Calculated properties

LaAgSn (Pnma, #62) by DFT (r2SCAN) -> average interband ε₂ between 800 and 2500 nm 22
ZnGa$_{5}$O$_{8}$ (F$\bar{4}$3m, #216) by DFT (r2SCAN) -> average interband ε₂ between 800 and 2500 nm 1.8
ordered LiHg$_{0.2}$Cd$_{0.8}$ (P4/mmm, #123) by DFT (r2SCAN) -> average interband ε₂ between 800 and 2500 nm 23
Ca3InBi2N (Immm) by r2SCAN+rVV10 -> average interband ε₂ between 800 and 2500 nm 8.2
Y$_{3}$Cu$_{4}$Ge$_{4}$ (Immm, #71) by DFT (r2SCAN) -> average interband ε₂ between 800 and 2500 nm 31
NiPt$_{3}$ (Cmmm, #65) by DFT (r2SCAN) -> average interband ε₂ between 800 and 2500 nm 57
ZrMn$_{4}$Si$_{2}$ (P4$_{2}$/mnm, #136) by DFT (r2SCAN) -> average interband ε₂ between 800 and 2500 nm 37
ZrNbGa$_{6}$ (P4/mmm, #123) by DFT (r2SCAN) -> average interband ε₂ between 800 and 2500 nm 22
Zr5Fe4Zn (P4/mmm) by DFT (r2SCAN) -> average interband ε₂ between 800 and 2500 nm 42
Mg$_{3}$CoAl$_{3}$Ge$_{2}$ (P$\bar{6}$2m, #189) by DFT (r2SCAN) -> average interband ε₂ between 800 and 2500 nm 11
La$_{3}$Pt$_{2}$Al$_{9}$ (Immm, #71) by DFT (r2SCAN) -> average interband ε₂ between 800 and 2500 nm 30
PtAuZn (Amm2) by DFT (r2SCAN) -> average interband ε₂ between 800 and 2500 nm 31
Sc$_{3}$HfPt$_{2}$ (Pmc2$_{1}$, #26) by DFT (r2SCAN) -> average interband ε₂ between 800 and 2500 nm 27
Pd2Al5 (C2/c) by DFT (r2SCAN) -> average interband ε₂ between 800 and 2500 nm 32
GdSiI (P-3m1) by r2SCAN+rVV10 -> average interband ε₂ between 800 and 2500 nm 9.8
LiLaSn$_{2}$ (Cmcm, #63) by DFT (r2SCAN) -> average interband ε₂ between 800 and 2500 nm 29
Ca$_{3}$PdSn$_{3}$Bi$_{2}$ (P$\bar{6}$2m, #189) by r2SCAN+rVV10 -> average interband ε₂ between 800 and 2500 nm 25
Zr$_{3}$GeP (Cmcm, #63) by DFT (r2SCAN) -> average interband ε₂ between 800 and 2500 nm 34
NiIrGe2 (Pmc21) by DFT (r2SCAN) -> average interband ε₂ between 800 and 2500 nm 25
Mn$_{3}$Ir (P4/mmm, #123) by DFT (r2SCAN) -> average interband ε₂ between 800 and 2500 nm 25
Ti$_{3}$Rh$_{2}$Si$_{3}$ (Cmcm, #63) by DFT (r2SCAN) -> average interband ε₂ between 800 and 2500 nm 30
La5Ni2Ge5 (C2/m) by DFT (r2SCAN) -> average interband ε₂ between 800 and 2500 nm 34
WIr$_{2}$Pt$_{4}$ (C2/m, #12) by DFT (r2SCAN) -> average interband ε₂ between 800 and 2500 nm 80
Zr$_{5}$Pb$_{3}$Sb (P6$_{3}$/mcm, #193) by DFT (r2SCAN) -> average interband ε₂ between 800 and 2500 nm 32
Mg$_{3}$CuZn$_{8}$ (R3m, #160) by DFT (r2SCAN) -> average interband ε₂ between 800 and 2500 nm 54
Hf$_{4}$RhCu (P4/mmm, #123) by DFT (r2SCAN) -> average interband ε₂ between 800 and 2500 nm 41
Ta$_{4}$NbGe$_{3}$ (I4/mcm, #140) by DFT (r2SCAN) -> average interband ε₂ between 800 and 2500 nm 40
Ni$_{5}$SnB (P4/mmm, #123) by DFT (r2SCAN) -> average interband ε₂ between 800 and 2500 nm 45
YRuP (Pnma, #62) by DFT (r2SCAN) -> average interband ε₂ between 800 and 2500 nm 27
ZrCoGe (P4/nmm, #129) by DFT (r2SCAN) -> average interband ε₂ between 800 and 2500 nm 28
HfNiCu (Cmmm, #65) by DFT (r2SCAN) -> average interband ε₂ between 800 and 2500 nm 14
Ti$_{4}$CuC$_{2}$ (Cmcm, #63) by DFT (r2SCAN) -> average interband ε₂ between 800 and 2500 nm 33